At the DFT-r2SCAN level, AmTiSbO6 in P312 shows a magnetisation of 0.59 T.